SmCoIn5 (P4/mmm, #123) by DFT-r2SCAN -> real dielectric function ε1(633 nm) 8.0, ε″(633 nm) 35
KRh2P2 (I4/mmm) by DFT-r2SCAN -> real dielectric function ε1(633 nm) 7.7, ε″(633 nm) 7.6
TiTa6Ru5 (Cmmm, #65) by DFT-r2SCAN -> real dielectric function ε1(633 nm) 2.2, ε″(633 nm) 30
In5GaSn4 (P4/mmm, #123) by DFT-r2SCAN -> real dielectric function ε1(633 nm) -36, ε″(633 nm) 14
Pd2ZnSi2 (C2/m, #12) by DFT-r2SCAN -> real dielectric function ε1(633 nm) 2.8, ε″(633 nm) 24
Mn2IrGa (P4/mmm, #123) by DFT-r2SCAN -> real dielectric function ε1(633 nm) 1.3, ε″(633 nm) 20
Ti5NbRu6 (Immm) by DFT-r2SCAN -> real dielectric function ε1(633 nm) 25, ε″(633 nm) 34
Co3InSn2 (P6/mmm, #191) by DFT-r2SCAN -> real dielectric function ε1(633 nm) 3.1, ε″(633 nm) 17
TiNbMn (Imma, #74) by DFT-r2SCAN -> real dielectric function ε1(633 nm) -1.3, ε″(633 nm) 33
Hf4C3S (P63/mmc) by DFT-r2SCAN -> real dielectric function ε1(633 nm) -4.2, ε″(633 nm) 13
As10Te3 (R-3m) by r2SCAN+rVV10 -> real dielectric function ε1(633 nm) 4.5, ε″(633 nm) 42
HfZr2Ir2PdAl3 (Amm2) by DFT-r2SCAN -> real dielectric function ε1(633 nm) 5.6, ε″(633 nm) 27